With r2SCAN, we obtain for tetragonal Li2Mg2Ag5 (I4/mmm) a shear modulus of elasticity of 16 GPa and an elastic modulus (E) of 43 GPa.

Calculations on YTi2Ga4 (I4/mmm) with PBEsol yield a shear modulus of elasticity of 64 GPa and an elastic modulus (E) of 160 GPa.

With r2SCAN+rVV10, we obtain for orthorhombic Sr2IrZn (Amm2) a shear modulus of elasticity of 22 GPa and an elastic modulus (E) of 57 GPa.

With r2SCAN, we obtain for orthorhombic Pt5Cu2Sn (Pbam) a shear modulus of elasticity of 59 GPa and an elastic modulus (E) of 161 GPa.

Calculations on orthorhombic Cs2HfO3 (Cmcm) with r2SCAN yield a shear modulus of elasticity of 21 GPa and an elastic modulus (E) of 55 GPa.

With PBEsol, we obtain for MAX-phase Nb2GeC a shear modulus of elasticity of 102 GPa and an elastic modulus (E) of 263 GPa.

With r2SCAN+rVV10, we obtain for calcite-type ScBO3 a shear modulus of elasticity of 87 GPa and an elastic modulus (E) of 225 GPa.

Calculations on Ca2MnO4 (I41/acd) with r2SCAN yield a shear modulus of elasticity of 85 GPa and an elastic modulus (E) of 217 GPa.

Calculations on tetragonal Fe3Ni4 (I4/mmm) with r2SCAN yield a shear modulus of elasticity of 68 GPa and an elastic modulus (E) of 182 GPa.

With r2SCAN+rVV10, we obtain for trigonal Mg2In2S5 (P3m1) a shear modulus of elasticity of 20 GPa and an elastic modulus (E) of 53 GPa.

With r2SCAN, we obtain for monoclinic ScP3O9 (Cc) a shear modulus of elasticity of 39 GPa and an elastic modulus (E) of 93 GPa.

Calculations on Li4Cu3Ni3Te2O16 (Cm) with r2SCAN yield a shear modulus of elasticity of 54 GPa and an elastic modulus (E) of 144 GPa.

With r2SCAN+rVV10, we obtain for tetragonal CaGaN (P4/nmm) a shear modulus of elasticity of 59 GPa and an elastic modulus (E) of 145 GPa.

Calculations on LaFe2Al2B (P4/mmm) with r2SCAN yield a shear modulus of elasticity of 78 GPa and an elastic modulus (E) of 184 GPa.

With r2SCAN+rVV10, we obtain for hexagonal TiNbB4 (P6/mmm) a shear modulus of elasticity of 252 GPa and an elastic modulus (E) of 582 GPa.

With PBEsol, we obtain for orthorhombic LaAu2 (Imma) a shear modulus of elasticity of 17 GPa and an elastic modulus (E) of 49 GPa.

Calculations on rhombohedral Ni7VS16 (R-3) with r2SCAN yield a shear modulus of elasticity of 70 GPa and an elastic modulus (E) of 167 GPa.

Calculations on Hf4N5 (I4/m) with LDA yield a shear modulus of elasticity of 159 GPa and an elastic modulus (E) of 391 GPa.

With r2SCAN, we obtain for rhombohedral Zr4O (R-3) a shear modulus of elasticity of 60 GPa and an elastic modulus (E) of 157 GPa.

Calculations on Ti3VC4 (Cmmm) with r2SCAN yield a shear modulus of elasticity of 207 GPa and an elastic modulus (E) of 498 GPa.

Calculations on Ta5Nb5W2 (C2/m) with r2SCAN yield a shear modulus of elasticity of 55 GPa and an elastic modulus (E) of 153 GPa.

With r2SCAN+rVV10, we obtain for ScZrN2 (R-3m) a shear modulus of elasticity of 177 GPa and an elastic modulus (E) of 427 GPa.

With r2SCAN, we obtain for tetragonal Pr2MoC2 (P4_2/mnm) a shear modulus of elasticity of 65 GPa and an elastic modulus (E) of 167 GPa.

Calculations on cubic Y3Ni6Zn2 (Im-3m) with r2SCAN+rVV10 yield a shear modulus of elasticity of 57 GPa and an elastic modulus (E) of 146 GPa.